DFT-r2SCAN predicts that YZnON (P3m1) has an enthalpy of formation of -1.91 eV per atom.
DFT-r2SCAN predicts that orthorhombic V2O5 (Pmc21, #26) has an enthalpy of formation of -2.46 eV per atom. In experiments on V2O5 (Pmmn), the formation enthalpy is -373 kcal/mol (298 K).